Computed values

When an O atom (neighbours Ga at 1.84 Å (which has 4 O), Ga at 1.88 Å (3 O), Ga at 1.94 Å (4 O); 2.72 Å from the defect) at an O vacancy (charge +1; the missing O was bonded to 2 In and 1 Ga; nearest metals Ga at 1.8 Å, In at 2.3 Å, In at 2.6 Å, Zn at 2.7 Å and Ga at 3.1 Å) in a-InGaZnO₄ at a low density of 4.75 g/cm³ is calculated with LAK on r2SCAN geometries (remark: a learned potential made the glass; this form is never the stable one in HSE06), the net s spin on the atom (in its PAW sphere) is 0.007 electrons and the net p spin on the atom (in its PAW sphere) is 0.057 electrons.